Calculated properties

With r2SCAN+rVV10, we obtain for aluminum monotelluride (No. 194) a shear modulus of 16 GPa and a Young's modulus of 39 GPa. Calculations on ScCu3Al2 (No. 164) with r²SCAN yield a shear modulus of 54 GPa and a Young's modulus of 139 GPa. Calculations on TbFe6Ga6 (No. 71) with r²SCAN yield a shear modulus of 72 GPa and a Young's modulus of 181 GPa. With r²SCAN, we obtain for Y6TeO12 (No. 148) a shear modulus of 76 GPa and a Young's modulus of 195 GPa. Calculations on BiCrO4F (No. 14) with r2SCAN+U yield a shear modulus of 24 GPa and a Young's modulus of 65 GPa. Calculations on ZrTi2Bi (Cmcm) with r²SCAN yield a shear modulus of 35 GPa and a Young's modulus of 94 GPa. Calculations on cubic pyrochlore calcium pyroniobate with r²SCAN yield a shear modulus of 101 GPa and a Young's modulus of 248 GPa. Calculations on Zr4MoN4 (No. 87) with r²SCAN yield a shear modulus of 143 GPa and a Young's modulus of 358 GPa. With PBEsol, we obtain for Sc4ZrN4 (No. 87) a shear modulus of 127 GPa and a Young's modulus of 308 GPa. Calculations on Sr8Bi5I (No. 82) with r2SCAN+rVV10 yield a shear modulus of 19 GPa and a Young's modulus of 48 GPa. With r²SCAN, we obtain for Zn4V2O9 (P21) a shear modulus of 36 GPa and a Young's modulus of 98 GPa. Calculations on YAu2Zn9 (No. 141) with r²SCAN yield a shear modulus of 46 GPa and a Young's modulus of 120 GPa.